Calculated properties

At the DFT-HSE06 level, V2Na5KO2S6 in P21 shows a ΔH_f of -1.47 eV per atom.

According to DFT-r2SCAN, cesium metaniobate in P21/c (temperature: 300) has a lattice thermal conductivity along the c axis at 300 K (BTE, r2SCAN) of 0.56 W/m·K.